Q: What does r2SCAN, harmonic give for BaAl2O(BO3)2 (R32)?
A: The lowest zone-center optical phonon frequency from r2SCAN (imaginary modes shown as negative) is 40 cm⁻¹, the highest zone-centre mode frequency from r²SCAN, neglecting LO–TO splitting is 1294 cm⁻¹, the lowest cell-doubling phonon frequency (r2SCAN, negative if imaginary) is 15 cm⁻¹, the largest imaginary phonon frequency (r2SCAN, given as negative, 0 if none) is 0 cm⁻¹, the highest frequency in the r²SCAN phonon dispersion is 1408 cm⁻¹ and the mean phonon wavenumber at the r²SCAN level is 531 cm⁻¹.

Q: What does r2SCAN, harmonic give for orthorhombic Nb2Cr2C3 (Cmcm, No. 63)?
A: The lowest zone-center optical phonon frequency from r2SCAN (imaginary modes shown as negative) is -33 cm⁻¹, the highest zone-centre mode frequency from r²SCAN, neglecting LO–TO splitting is 698 cm⁻¹, the lowest cell-doubling phonon frequency (r2SCAN, negative if imaginary) is -104 cm⁻¹, the largest imaginary phonon frequency (r2SCAN, given as negative, 0 if none) is -104 cm⁻¹ and the highest frequency in the r²SCAN phonon dispersion is 702 cm⁻¹.

Q: What does r2SCAN, harmonic give for monoclinic ZrNb5C4 (C2/m, No. 12)?
A: The lowest zone-center optical phonon frequency from r2SCAN (imaginary modes shown as negative) is 136 cm⁻¹, the highest zone-centre mode frequency from r²SCAN, neglecting LO–TO splitting is 687 cm⁻¹, the lowest cell-doubling phonon frequency (r2SCAN, negative if imaginary) is 33 cm⁻¹, the largest imaginary phonon frequency (r2SCAN, given as negative, 0 if none) is 0 cm⁻¹, the highest frequency in the r²SCAN phonon dispersion is 695 cm⁻¹ and the mean phonon wavenumber at the r²SCAN level is 353 cm⁻¹.

Q: What does r2SCAN, harmonic give for orthorhombic Pd5InAl2 (Cmmm, No. 65)?
A: The lowest zone-center optical phonon frequency from r2SCAN (imaginary modes shown as negative) is 33 cm⁻¹, the highest zone-centre mode frequency from r²SCAN, neglecting LO–TO splitting is 239 cm⁻¹, the lowest cell-doubling phonon frequency (r2SCAN, negative if imaginary) is 18 cm⁻¹, the largest imaginary phonon frequency (r2SCAN, given as negative, 0 if none) is 0 cm⁻¹, the highest frequency in the r²SCAN phonon dispersion is 269 cm⁻¹ and the mean phonon wavenumber at the r²SCAN level is 155 cm⁻¹.